Computed values

- elementary step Mo(HF)NF₄* → MoNF₄* + HF* on the Mo/N termination of β-Mo₂N(001): RPBE//rev-vdW-DF2 (remark: this method puts whole depositions too far uphill) ΔE_rxn (species adsorbed separately) -1.69 eV